Crystal & Functional & Interatomic distance from sulfur to the oxygen atom of the leaving ligand in the reactant [Å] & Total bond order to the leaving ligand (Wiberg-Mayer analysis) & Reciprocal of the compliance constant of the bond that breaks [N/m] & Bader charge of the leaving ligand in the reactant [e] & Bond snapping energy (electronic, unrelaxed fragments) [kJ mol⁻¹] \\
\hline
the gas-phase reaction S(OH)2 → S(OH) + OH & PBE0-D3(BJ) & 1.637 & 0.92 & 420 & -0.56 & 318 \\